{"compound": "NiPd₃Pt₂Si₃", "space_group": "#38", "method": "WC", "remark": "doubtful: it includes the strain energy of another functional's geometry", "ΔHf [eV per atom]": -0.71}